Simulation summary

AlGaGe4Sb2 (space group I-4) by r²SCAN → heat of formation 0.00 eV per atom
SrPtZn, (10-10) film, ca. 12 Å thick, in the ordered crystal's own setting by PBEsol → work function φ 2.42 eV
GaAl2BP4 (space group Amm2, #38), Zn(Al) center, substitution level 1/8 by OFR2 (remark: doubtful: it includes the strain energy of another functional's geometry) → substitution energy 1.22 eV
SrCu2As2, (100) film, about 11 Å thick (on the ordered crystal's own axes), with Ni for the outermost Cu by HISS → calculated Eg 0.00 eV
ZrPtGe (space group Pnma, #62) by optB86b-vdW → N(E) within ~0.4 eV of EF 0.295 states/eV per atom
Cd4SnSe5 (space group I4/mmm, #139), (100) facet, thickness t = 4.0 Å by HSE06 → calculated smallest direct gap 2.060 eV
Zr5CN4 (space group Immm, #71), (010) facet, thickness t = 4.6 Å by PBEsol → surface energy γ 1.73 J/m²
ScCoPdAl (space group F-43m), (110) surface, 8.7 Å film by mBEEF (remark: doubtful) → work function φ 3.98 eV